DFT results

ordered Mg0.2Zn0.8Se0.2Te0.5S0.3 (Pm); HSE06; hole eff. mass (directional harmonic avg.) 0.342 m0